Computed values

Q: What does GGA-PBE give for InSc3N4 in C2/m, no. 12 (+2.25% (001) biaxial strain, out-of-plane dimension fixed)?
A: The ε(0) is 67.8.